Crystal  System  Theory  Remark  Nuclear quadrupole coupling constant C_Q of ⁷¹Ga [MHz]
InGaZnO4 (amorphous, low density, 4.75 g/cm³)  Ga atom (bonded to 4 O at 1.83 to 1.97 Å), defect-free, quenched sample 8  HSE06 on r²SCAN geometries  such values missed their lab check; a learned potential made the glass  22.3